Compound & Case & Functional & Remark & Result \\
\hline
TiN(111), with a full layer of NH in the places of the next N & Cl atom (bonded to Al; accepting 2 H bonds from N; one of 3 alike) of intact adsorbed AlCl3, coverage 1.08 per nm² & RPBE ΔSCF on r2SCAN+rVV10 geometries & not checked against measurements; an idealized termination; a bond of the surface opens & Cl 2p3/2 BE shift (after adding the work function of the surface without adsorbates, reference: Cl attached to Al in AlCl₃ vapor) -4.82 eV \\
fluorinated monoclinic HfO2(-111), with 18.3 F per nm² & Cl atom (bonded to Al, and to Hf of the surface) of intact adsorbed AlCl3, coverage 0.76 per nm² & PBEsol ΔSCF on r2SCAN+rVV10 geometries & not checked against measurements; the surface is metastable, as it has a lower form; a bond of the surface opens & ΔBE(Cl 2p3/2) vs. Cl bonded to Al in AlCl₃(g) 0.07 eV \\
clean (110) surface of tungsten & Cl atom (bonded to Ta, and to 2 W of the surface; one of 2 alike) of intact adsorbed TaCl5, coverage 0.88 per nm² & RPBE ΔSCF on r2SCAN+rVV10 geometries & not checked against measurements; partly dissociated, with a bond stretched by over 18%; at best metastable, as a reacted form is lower & ΔE_B(Cl 2p3/2) + Φ(adsorbate-free surface), relative to the average over 5 Cl bonded to Ta in gaseous TaCl₅ -1.98 eV \\
hydroxylated alpha-phase Al₂O₃ (0001) with 15.3 × 10¹⁴ bridging OH groups per cm² & Cl atom (in Cl3W; bonded to W; accepting an H bond from O; one of 3 alike) of the adsorbed product of the step O-H* + O-WCl4* → (O)2WCl3* + HCl (earlier: WCl5 binds at O-H and loses Cl as HCl), coverage 0.73 per nm² & r2SCAN ΔSCF on r2SCAN+rVV10 geometries & not checked against measurements; the product may have lower forms; less sure, as electrons probably drifted into a level that the hole pulls down & ΔBE(Cl 2p3/2) vs. Cl bonded to H in HCl(g) -5.06 eV; Cl 2p3/2 BE shift due to final-state effects, referenced to Cl bound to H in HCl vapor -2.61 eV \\
hydroxylated monoclinic ZrO2(001), with 7.5 bridging OH per nm² & Cl atom (bonded to Zr of the surface; accepting an H bond from O) of reacted SiMe3Cl (split into C3H9Si (on O) and Cl (on Zr)), coverage 0.93 per nm² & r2SCAN ΔSCF on r2SCAN+rVV10 geometries & not checked against measurements; other products may be lower & Cl 2p3/2 XPS chemical shift from Cl bound to Si in gas-phase chlorotrimethylsilane (TMSCl) -2.69 eV; initial-state part of the Cl 2p3/2 shift (relative to Cl bonded to Si in gaseous SiMe3Cl) -1.10 eV; final-state (screening) part of the Cl 2p3/2 shift (relative to Cl bonded to Si in gaseous SiMe3Cl) -1.59 eV \\
clean (111) surface of platinum & Cl atom (bonded to 3 Pt of the surface) of reacted HCl (split into Cl (on Pt) and H (on Pt)), coverage 0.94 per nm² & RPBE ΔSCF on r2SCAN+rVV10 geometries & not checked against measurements; other products may be lower & Cl 2p3/2 BE shift (after adding the work function of the surface without adsorbates, reference: Cl attached to H in HCl vapor) -3.31 eV \\